Computed values

Crystal, System, Method, Remark, Electric quadrupole coupling constant C_Q of the O-17 nucleus [MHz], η (EFG)
low-density amorphous InGaZnO₄ (4.75 g/cm³), "O atom (bonded to 2 In and 1 Zn; 3.56 Å from the defect) at interstitial H (charge +1; as a hydroxyl; nearest metals In at 2.6 Å, In at 2.6 Å, In at 3.0 Å, Ga at 3.0 Å and Zn at 3.3 Å)", r2SCAN, such values missed their lab check; a learned potential made the glass, 4.91, 0.19